DFT results

Compound	Symmetry	System	Method	Remark	Zr 3d initial-state CLS (binding-energy scale, perfect-crystal reference) of one atom at a distance of 2.7 Å from the defect centre [eV]	Zr 3d initial-state CLS (binding-energy scale, perfect-crystal reference) of one atom at a distance of 3.2 Å from the defect centre [eV]	Zr 3d initial-state CLS (binding-energy scale, perfect-crystal reference) of one atom at a distance of 4.8 Å from the defect centre [eV]
HfZrO4	Pc	La on Hf's site next to N on O's site, polar orthorhombic phase, Hf and Zr in alternate (001) planes, charge +2, on the O site with 2 Hf at 2.12 to 2.24 Å and 2 Zr at 2.15 to 2.26 Å	r2SCAN meta-GGA	such values missed their lab check, which had only other elements	0.10	0.20	0.67